Computed values

Task: estimate the ωB97M-V//r2SCAN+rVV10 result for Ti(OMe)4 adsorbed on α-quartz SiO2(0001) with 9.7 geminal silanols per nm² (associative (non-dissociative) adsorption at 0.70 nm⁻²) (remark: the same calculation in r2SCAN+rVV10 missed its lab check; counts from the monomer, though the vapour can be largely dimers).
Answer: adsorption energy (negative if bound) -0.99 eV

Q: What does LAK on r2SCAN geometries give for a Ga atom (neighbours O at 1.80, 1.87, 1.89 and 1.90 Å; nearest metal Ga at 2.94 Å; 2.37 Å from the defect) at interstitial H (charge +1; as a hydroxyl; nearest metals Ga at 2.4 Å, Ga at 2.6 Å, Ga at 2.6 Å, Ga at 3.1 Å and Ga at 3.4 Å) in Ga2O3 in the amorphous phase (remark: such values missed their lab check; a learned potential made the glass; includes a lasting rearrangement of the glass)?
A: The quadrupole coupling C_Q of ⁷¹Ga is -23.6 MHz and the field-gradient asymmetry η is 0.28.